First-principles data

[DFT (r2SCAN)] Yb3Zn11 [Immm]: plasma energy ħω_p = 3.79 eV, r.m.s. Fermi speed = 4.09 ×10⁵ m/s, λ × ρ0 = 15.3 ×10⁻¹⁶ Ω m², min. plasma freq. = 3.41 eV, largest principal plasma frequency = 4.29 eV, resistivity–mean free path product along the best axis = 12.1 ×10⁻¹⁶ Ω m²
[DFT (r2SCAN)] rhombohedral Mg2Ir3Ga2 [R-3m]: plasma energy ħω_p = 4.62 eV, r.m.s. Fermi speed = 5.65 ×10⁵ m/s, λ × ρ0 = 14.4 ×10⁻¹⁶ Ω m², min. plasma freq. = 3.81 eV, largest principal plasma frequency = 4.98 eV, resistivity–mean free path product along the best axis = 12.9 ×10⁻¹⁶ Ω m²
[DFT (r2SCAN)] orthorhombic URuH5 [Immm]: plasma energy ħω_p = 2.99 eV, r.m.s. Fermi speed = 2.92 ×10⁵ m/s, λ × ρ0 = 21.4 ×10⁻¹⁶ Ω m², min. plasma freq. = 0.36 eV, largest principal plasma frequency = 4.66 eV, resistivity–mean free path product along the best axis = 11.2 ×10⁻¹⁶ Ω m²
[r²SCAN+rVV10] tetragonal HfGeTe [P4/nmm]: plasma energy ħω_p = 3.62 eV, r.m.s. Fermi speed = 7.87 ×10⁵ m/s, λ × ρ0 = 31.6 ×10⁻¹⁶ Ω m², min. plasma freq. = 1.26 eV, largest principal plasma frequency = 4.34 eV, resistivity–mean free path product along the best axis = 22.6 ×10⁻¹⁶ Ω m²
[DFT (r2SCAN)] orthorhombic V2PdPt3 [Cmmm]: plasma energy ħω_p = 2.88 eV, r.m.s. Fermi speed = 2.26 ×10⁵ m/s, λ × ρ0 = 14.9 ×10⁻¹⁶ Ω m², min. plasma freq. = 2.56 eV, largest principal plasma frequency = 3.26 eV, resistivity–mean free path product along the best axis = 12.0 ×10⁻¹⁶ Ω m²
[DFT (r2SCAN)] monoclinic Ni2Rh6Pd [C2/m]: plasma energy ħω_p = 4.61 eV, r.m.s. Fermi speed = 2.64 ×10⁵ m/s, λ × ρ0 = 7.24 ×10⁻¹⁶ Ω m², min. plasma freq. = 4.49 eV, largest principal plasma frequency = 4.75 eV, resistivity–mean free path product along the best axis = 6.65 ×10⁻¹⁶ Ω m²
[DFT (r2SCAN)] CaNi4P3 [P4/mmm]: plasma energy ħω_p = 4.59 eV, r.m.s. Fermi speed = 4.25 ×10⁵ m/s, λ × ρ0 = 10.3 ×10⁻¹⁶ Ω m², min. plasma freq. = 3.90 eV, largest principal plasma frequency = 4.89 eV, resistivity–mean free path product along the best axis = 9.06 ×10⁻¹⁶ Ω m²
[DFT (r2SCAN)] tetragonal MnNi15Al4 [P4/mmm]: plasma energy ħω_p = 3.61 eV, r.m.s. Fermi speed = 3.29 ×10⁵ m/s, λ × ρ0 = 13.9 ×10⁻¹⁶ Ω m², min. plasma freq. = 2.83 eV, largest principal plasma frequency = 3.94 eV, resistivity–mean free path product along the best axis = 11.7 ×10⁻¹⁶ Ω m²
[r²SCAN+rVV10] monoclinic AgCoTe4 [C2/m]: plasma energy ħω_p = 3.02 eV, r.m.s. Fermi speed = 5.42 ×10⁵ m/s, λ × ρ0 = 31.3 ×10⁻¹⁶ Ω m², min. plasma freq. = 2.00 eV, largest principal plasma frequency = 3.47 eV, resistivity–mean free path product along the best axis = 24.7 ×10⁻¹⁶ Ω m²
[DFT (r2SCAN)] orthorhombic Ag5Au3 [Cmmm]: plasma energy ħω_p = 8.07 eV, r.m.s. Fermi speed = 13.0 ×10⁵ m/s, λ × ρ0 = 10.2 ×10⁻¹⁶ Ω m², min. plasma freq. = 7.91 eV, largest principal plasma frequency = 8.30 eV, resistivity–mean free path product along the best axis = 9.63 ×10⁻¹⁶ Ω m²
[r²SCAN+rVV10] rhombohedral Sc2BiTe [R3m]: plasma energy ħω_p = 2.24 eV, r.m.s. Fermi speed = 3.24 ×10⁵ m/s, λ × ρ0 = 33.8 ×10⁻¹⁶ Ω m², min. plasma freq. = 1.57 eV, largest principal plasma frequency = 2.51 eV, resistivity–mean free path product along the best axis = 27.2 ×10⁻¹⁶ Ω m²
[DFT (r2SCAN)] tetragonal Ba2IrPd3Sn4 [P-4m2]: plasma energy ħω_p = 4.15 eV, r.m.s. Fermi speed = 5.55 ×10⁵ m/s, λ × ρ0 = 16.3 ×10⁻¹⁶ Ω m², min. plasma freq. = 2.40 eV, largest principal plasma frequency = 4.79 eV, resistivity–mean free path product along the best axis = 12.2 ×10⁻¹⁶ Ω m²
[r²SCAN+rVV10] rhombohedral SbAs3 [R3m]: plasma energy ħω_p = 2.31 eV, r.m.s. Fermi speed = 7.37 ×10⁵ m/s, λ × ρ0 = 70.7 ×10⁻¹⁶ Ω m², min. plasma freq. = 2.27 eV, largest principal plasma frequency = 2.40 eV, resistivity–mean free path product along the best axis = 63.2 ×10⁻¹⁶ Ω m²
[DFT (r2SCAN)] Mn2Au8Zn [C2/m]: plasma energy ħω_p = 4.85 eV, r.m.s. Fermi speed = 7.66 ×10⁵ m/s, λ × ρ0 = 16.9 ×10⁻¹⁶ Ω m², min. plasma freq. = 4.24 eV, largest principal plasma frequency = 5.13 eV, resistivity–mean free path product along the best axis = 15.1 ×10⁻¹⁶ Ω m²
[DFT (r2SCAN)] monoclinic Ba2MgAg6In [C2/m]: plasma energy ħω_p = 3.13 eV, r.m.s. Fermi speed = 4.68 ×10⁵ m/s, λ × ρ0 = 25.2 ×10⁻¹⁶ Ω m², min. plasma freq. = 2.48 eV, largest principal plasma frequency = 3.64 eV, resistivity–mean free path product along the best axis = 19.9 ×10⁻¹⁶ Ω m²
[r²SCAN+rVV10] monoclinic La6P3SeS2 [C2/m]: plasma energy ħω_p = 4.12 eV, r.m.s. Fermi speed = 6.84 ×10⁵ m/s, λ × ρ0 = 20.5 ×10⁻¹⁶ Ω m², min. plasma freq. = 3.99 eV, largest principal plasma frequency = 4.27 eV, resistivity–mean free path product along the best axis = 19.6 ×10⁻¹⁶ Ω m²
[DFT (r2SCAN)] monoclinic Ba8PdPt2In [P2/m]: plasma energy ħω_p = 1.72 eV, r.m.s. Fermi speed = 3.28 ×10⁵ m/s, λ × ρ0 = 56.3 ×10⁻¹⁶ Ω m², min. plasma freq. = 1.48 eV, largest principal plasma frequency = 1.89 eV, resistivity–mean free path product along the best axis = 48.1 ×10⁻¹⁶ Ω m²
[DFT (r2SCAN)] orthorhombic TaFeSi [Pnma]: plasma energy ħω_p = 2.44 eV, r.m.s. Fermi speed = 2.30 ×10⁵ m/s, λ × ρ0 = 20.5 ×10⁻¹⁶ Ω m², min. plasma freq. = 2.14 eV, largest principal plasma frequency = 2.59 eV, resistivity–mean free path product along the best axis = 18.1 ×10⁻¹⁶ Ω m²
[DFT (r2SCAN)] orthorhombic Ca2LaZn3 [Cmmm]: plasma energy ħω_p = 3.28 eV, r.m.s. Fermi speed = 3.86 ×10⁵ m/s, λ × ρ0 = 19.3 ×10⁻¹⁶ Ω m², min. plasma freq. = 2.93 eV, largest principal plasma frequency = 3.45 eV, resistivity–mean free path product along the best axis = 17.5 ×10⁻¹⁶ Ω m²
[r²SCAN+U+rVV10] rhombohedral CsMgMn2I8 [R-3]: plasma energy ħω_p = 0.94 eV, r.m.s. Fermi speed = 1.42 ×10⁵ m/s, λ × ρ0 = 86.7 ×10⁻¹⁶ Ω m², degree of transport spin polarisation = 100 %
[DFT (r2SCAN)] tetragonal SrMg2GeSi [I4mm]: plasma energy ħω_p = 2.65 eV, r.m.s. Fermi speed = 5.36 ×10⁵ m/s, λ × ρ0 = 39.7 ×10⁻¹⁶ Ω m², min. plasma freq. = 2.55 eV, largest principal plasma frequency = 2.84 eV, resistivity–mean free path product along the best axis = 33.8 ×10⁻¹⁶ Ω m²
[DFT (r2SCAN)] tetragonal Sr5MgGa2 [I4/mcm]: plasma energy ħω_p = 2.16 eV, r.m.s. Fermi speed = 2.84 ×10⁵ m/s, λ × ρ0 = 32.2 ×10⁻¹⁶ Ω m², min. plasma freq. = 1.81 eV, largest principal plasma frequency = 2.32 eV, resistivity–mean free path product along the best axis = 28.7 ×10⁻¹⁶ Ω m²
[DFT (r2SCAN)] rhombohedral La2Au15Sn2 [R-3m]: plasma energy ħω_p = 3.75 eV, r.m.s. Fermi speed = 5.20 ×10⁵ m/s, λ × ρ0 = 19.6 ×10⁻¹⁶ Ω m², min. plasma freq. = 3.16 eV, largest principal plasma frequency = 4.70 eV, resistivity–mean free path product along the best axis = 13.4 ×10⁻¹⁶ Ω m²
[DFT (r2SCAN)] monoclinic Sr3Cu4Ga2 [C2/m]: plasma energy ħω_p = 3.40 eV, r.m.s. Fermi speed = 4.71 ×10⁵ m/s, λ × ρ0 = 22.7 ×10⁻¹⁶ Ω m², min. plasma freq. = 1.80 eV, largest principal plasma frequency = 4.61 eV, resistivity–mean free path product along the best axis = 14.6 ×10⁻¹⁶ Ω m²